Simulation summary

compound & symmetry & theory & near-Fermi-level density of states (DOS, window half-width ≈ 0.4 eV) [states/eV per atom] \\
\hline
PdGeTe & P2$_1$3, No. 198 & DFT (PBEsol) & 0.319 \\